When Ge on Al's site next to interstitial O in alpha-Al2O3 (R-3c) (charge 0, spin 1/2, about C1 symmetry, nucleus: Al with 7 O at 1.87 to 2.12 Å, 2.01 Å from the atom with the most spin) is calculated with DD-PBE0 on HSE06 geometries (remark: this charge is never the stable one; the isotropic part lacks core polarization), the ²⁷Al Fermi contact coupling A_iso is -31.1 MHz and the ²⁷Al dipolar hyperfine coupling b (A∥ = a_iso + 2b) is -0.68 MHz.